Calculated properties

zinc blende AlN with Sc on 25% of the cation sites, stress-free, one quasi-random Al36Sc12N48 cell | GGA-PBEsol (remark: not checked against measurements) | relative energy with respect to the wurtzite phase: 93.4 meV per formula unit
layered hexagonal (held flat) Al0.83Sc0.17N with O on 12.5% of the anion sites and compensating vacancies on 4.17% of the cation sites, stress-free, one quasi-random Al38Sc8N42O6 cell | r2SCAN+rVV10 (remark: not checked against measurements) | relative energy with respect to the wurtzite phase: 125.3 meV per formula unit
rs-ZnO with 25 cation% Be, stress-free, one quasi-random Zn36Be12O48 cell | HSE06 on r2SCAN+rVV10 geometries (remark: the same calculation in r2SCAN+rVV10 missed its lab check) | relative energy with respect to the wurtzite phase: 368.5 meV per formula unit
rock salt Al0.75Sc0.25N with Ga on 50% of the cation sites, stress-free, one quasi-random Ga24Sc12Al12N48 cell | r²SCAN (remark: the same calculation in r2SCAN+rVV10 missed its lab check) | relative energy with respect to the wurtzite phase: 435.5 meV per formula unit
Al₀.₇₅Sc₀.₂₅N:Be (rock salt, 6.25 cation% Be, 2.08% of N sites vacant for charge compensation), stress-free, one quasi-random Al33Sc12Be3N47 cell | GGA-PBEsol (remark: the same calculation in r2SCAN+rVV10 missed its lab check) | relative energy with respect to the wurtzite phase: 78.3 meV per formula unit
zinc blende ZnO with Ca on 50% of the cation sites, stress-free, one quasi-random Zn24Ca24O48 cell | r2SCAN+rVV10 (remark: not checked against measurements) | relative energy with respect to the wurtzite phase: 83.7 meV per formula unit
zinc-blende-type AlN alloyed with Zn and Zr at cation fractions of 12.5% and 12.5%, respectively, stress-free, one quasi-random Al36Zn6Zr6N48 cell | LDA (remark: not checked against measurements) | relative energy with respect to the wurtzite phase: 28.7 meV per formula unit
rock salt-type GaN:Li,Nb (8.33% Li, 8.33% Nb, relative to all cations), stress-free, one quasi-random Ga40Li4Nb4N48 cell | GGA-PBEsol (remark: the same calculation in r2SCAN+rVV10 missed its lab check) | relative energy with respect to the wurtzite phase: 513.0 meV per formula unit
sphalerite-type AlN with Dy occupying 8.33% of the cation sublattice, stress-free, one quasi-random Al44Dy4N48 cell | LDA (remark: not checked against measurements) | relative energy with respect to the wurtzite phase: 54.9 meV per formula unit
Ga₀.₇₅Sc₀.₂₅N:Al (33.3 cat%), layered hexagonal structure with the layers fixed flat, stress-free, one quasi-random Ga20Al16Sc12N48 cell | HSE06 on r2SCAN+rVV10 geometries (remark: not checked against measurements) | relative energy with respect to the wurtzite phase: 213.4 meV per formula unit
rock salt AlN with Sc on 29.2% of the cation sites, stress-free, one quasi-random Al34Sc14N48 cell | HSE06 on r2SCAN+rVV10 geometries (remark: the same calculation in r2SCAN+rVV10 missed its lab check) | relative energy with respect to the wurtzite phase: 132.7 meV per formula unit
sphalerite-type GaN with Er occupying 8.33% of the cation sublattice, stress-free, one quasi-random Ga44Er4N48 cell | LDA (remark: not checked against measurements) | relative energy with respect to the wurtzite phase: 20.8 meV per formula unit
rock salt-type AlN:Ca,Ti (12.5% Ca, 12.5% Ti, relative to all cations), stress-free, one quasi-random Al36Ca6Ti6N48 cell | r2SCAN+rVV10 (remark: this method missed its lab check) | relative energy with respect to the wurtzite phase: 247.1 meV per formula unit
sphalerite-type Al₀.₇₅Sc₀.₂₅N with In occupying 4.17% of the cation sublattice, stress-free, one quasi-random Al34Sc12In2N48 cell | GGA-PBEsol (remark: not checked against measurements) | relative energy with respect to the wurtzite phase: 89.7 meV per formula unit
layered hexagonal (held flat) Ga0.75Sc0.25N with Lu on 12.5% of the cation sites, stress-free, one quasi-random Ga30Sc12Lu6N48 cell | GGA-PBEsol (remark: not checked against measurements) | relative energy with respect to the wurtzite phase: 161.3 meV per formula unit
AlN:Ca,Zr (8.33 and 8.33 cat%, respectively), layered hexagonal structure with the layers fixed flat, stress-free, one quasi-random Al40Ca4Zr4N48 cell | HSE06 on r2SCAN+rVV10 geometries (remark: not checked against measurements) | relative energy with respect to the wurtzite phase: 191.0 meV per formula unit
rock salt Al0.67Sc0.33N with In on 2.08% of the cation sites, stress-free, one quasi-random Al31Sc16InN48 cell | r²SCAN (remark: the same calculation in r2SCAN+rVV10 missed its lab check) | relative energy with respect to the wurtzite phase: 160.2 meV per formula unit
zinc blende AlN with Y on 50% of the cation sites, stress-free, one quasi-random Al24Y24N48 cell | r²SCAN (remark: not checked against measurements) | relative energy with respect to the wurtzite phase: 163.1 meV per formula unit
AlN:Ga (83.3 cat%), layered hexagonal structure with the layers fixed flat, stress-free, one quasi-random Ga40Al8N48 cell | HSE06 on r2SCAN+rVV10 geometries (remark: not checked against measurements) | relative energy with respect to the wurtzite phase: 462.9 meV per formula unit
GaN:Zn,Zr (8.33 and 8.33 cat%, respectively), layered hexagonal structure with the layers fixed flat, stress-free, one quasi-random Ga40Zn4Zr4N48 cell | r²SCAN (remark: not checked against measurements) | relative energy with respect to the wurtzite phase: 367.7 meV per formula unit
AlN:Ca,Hf (16.7 and 16.7 cat%, respectively), layered hexagonal structure with the layers fixed flat, stress-free, one quasi-random Al32Ca8Hf8N48 cell | r2SCAN+rVV10 (remark: not checked against measurements) | relative energy with respect to the wurtzite phase: 157.9 meV per formula unit
zinc-blende-type GaN alloyed with Zn and Nb at cation fractions of 16.7% and 8.33%, respectively, stress-free, one quasi-random Ga36Zn8Nb4N48 cell | GGA-PBEsol (remark: not checked against measurements) | relative energy with respect to the wurtzite phase: 55.2 meV per formula unit
zinc blende AlN with O on 12.5% of the anion sites and compensating vacancies on 4.17% of the cation sites, stress-free, Al46N42O6 cell | HSE06 on r2SCAN+rVV10 geometries (remark: not checked against measurements) | relative energy with respect to the wurtzite phase: 55.8 meV per formula unit
sphalerite-type Al₀.₇₅Sc₀.₂₅N with La occupying 2.08% of the cation sublattice, stress-free, one quasi-random Al35Sc12LaN48 cell | GGA-PBEsol (remark: not checked against measurements) | relative energy with respect to the wurtzite phase: 102.3 meV per formula unit
rock salt AlN with Ca on 25% of the cation sites and Ta on 12.5% of the cation sites, stress-free, one quasi-random Al30Ca12Ta6N48 cell | GGA-PBEsol (remark: the same calculation in r2SCAN+rVV10 missed its lab check) | relative energy with respect to the wurtzite phase: 124.8 meV per formula unit
GaN:Nd (16.7 cat%), layered hexagonal structure with the layers fixed flat, stress-free, one quasi-random Ga40Nd8N48 cell | LDA (remark: not checked against measurements) | relative energy with respect to the wurtzite phase: 382.1 meV per formula unit
AlN:Mg,Zr (16.7 and 16.7 cat%, respectively), layered hexagonal structure with the layers fixed flat, stress-free, one quasi-random Al32Mg8Zr8N48 cell | GGA-PBEsol (remark: not checked against measurements) | relative energy with respect to the wurtzite phase: 68.5 meV per formula unit
zinc blende AlN with O on 6.25% of the anion sites and compensating vacancies on 2.08% of the cation sites, stress-free, Al47N45O3 cell | LDA (remark: not checked against measurements) | relative energy with respect to the wurtzite phase: 48.3 meV per formula unit
AlN:Zn,V (16.7 and 8.33 cat%, respectively), layered hexagonal structure with the layers fixed flat, stress-free, one quasi-random Al36Zn8V4N48 cell | GGA-PBEsol (remark: not checked against measurements; a structure has almost no gap, so the k-mesh may be too coarse) | relative energy with respect to the wurtzite phase: 189.5 meV per formula unit
rock salt Al0.75Sc0.25N with Mg on 12.5% of the cation sites and compensating vacancies on 4.17% of the N sites, stress-free, one quasi-random Al30Sc12Mg6N46 cell | GGA-PBEsol (remark: the same calculation in r2SCAN+rVV10 missed its lab check) | relative energy with respect to the wurtzite phase: -17.2 meV per formula unit
Al₀.₆₇Sc₀.₃₃N:Ca,Si (4.17 and 4.17 cat%, respectively), layered hexagonal structure with the layers fixed flat, stress-free, one quasi-random Al28Sc16Si2Ca2N48 cell | HSE06 on r2SCAN+rVV10 geometries (remark: not checked against measurements) | relative energy with respect to the wurtzite phase: 84.7 meV per formula unit
AlN:La (4.17 cat%), layered hexagonal structure with the layers fixed flat, stress-free, one quasi-random Al46La2N48 cell | r²SCAN (remark: not checked against measurements) | relative energy with respect to the wurtzite phase: 276.7 meV per formula unit